Simulation summary

P31c Ge3N4(10-10) on Pn-3m Cu2O(110)
functional: r2SCAN+rVV10
smallest cross-interface atomic separation: 1.81 Å

junction between GaSb₀.₈₇₅P₀.₁₂₅ and aluminum antimonide on GaSb(001)
functional: HSE06+SOC
band offset CBM(second layer) − CBM(first layer): 0.535 eV
band offset VBM(first layer) − VBM(second layer): 0.425 eV
calculated energy gap of the first layer: 0.495 eV
calculated energy gap of the second layer: 1.46 eV

1L-calcium hydroxide/1L-copper tungsten sulfide
functional: r2SCAN+rVV10 with HSE06 band edges
band offset CBM(top layer) − CBM(bottom layer): 2.87 eV

1L-tin diselenide/1L-bismuth selenide
functional: r2SCAN+rVV10 with HSE06 band edges
band offset CBM(top layer) − CBM(bottom layer): 0.362 eV

LiN₃Si₂ (Cmc2₁)
functional: r2SCAN+rVV10
magnetic moment: 0.0 μB/atom

I4/mmm Rb2HgO2(001) on P-42m AgIn5Se8(001)
functional: r2SCAN+rVV10 with HSE06 band edges
band offset VBM(film) − VBM(substrate): 0.697 eV
band offset CBM(film) − CBM(substrate): 2.91 eV

Fm-3m SnTe(111) on R-3 ZnTiO3(0001)
functional: r2SCAN+rVV10
work of separation per unit area: 0.546 J/m^2
smallest cross-interface atomic separation: 2.32 Å
interfacial dipole: 0.471 eV

titanium nitride (100)–1L tungsten diselenide interface
functional: r2SCAN+rVV10
rigid work of separation: 0.749 J/m^2
sheet-to-surface distance: 2.94 Å
WF of the contact: 2.81 eV
sheet-induced vacuum level shift: 0.891 eV

pyrochlore Bi₂O₇Ti₂
functional: r2SCAN
bulk modulus B: 190 GPa

hexagonal PtSb(101̄1)/hexagonal yttrium disilicide (101̄0) stack, fit 3
functional: r2SCAN+rVV10
work of separation per unit area: 2.46 J/m^2
smallest cross-interface atomic separation: 2.32 Å
ΔΦ (film relative to the substrate): 0.248 eV

hexagonal SrPd₅(101̄0)/tetragonal barium molybdate (101) stack, fit 2
functional: r2SCAN+rVV10
smallest cross-interface atomic separation: 2.20 Å
interfacial dipole: 1.32 eV

monoclinic AlGa₃N₄(010) [wurtzite (11-20)]/rhombohedral yttrium oxyfluoride (0001) stack
functional: r2SCAN+rVV10
work of separation per unit area: 0.710 J/m^2
smallest cross-interface atomic separation: 1.75 Å
interfacial dipole: 1.14 eV

1L-HfSeS/1L-W₀.₂₅Mo₀.₇₅Te₂
functional: r2SCAN+rVV10 with HSE06 band edges
band offset CBM(top layer) − CBM(bottom layer): -0.980 eV

trigonal nickel ditelluride (0001)/MgCu2-type ScNi₂(100) stack
functional: r2SCAN+rVV10
work of separation per unit area: 2.47 J/m^2
smallest cross-interface atomic separation: 2.43 Å
ΔΦ (film relative to the substrate): 1.34 eV

1L-copper tungsten sulfide/1L-BiClTe
functional: HSE06 with r2SCAN's spin-orbit shift
calculated energy gap of the bottom layer: 1.54 eV
calculated energy gap of the top layer: 2.48 eV

body-centered cubic tungsten(111)/cubic potassium oxide (111) stack
functional: r2SCAN+rVV10
remark: this method failed a lab check: work of separation
work of separation per unit area: 2.31 J/m^2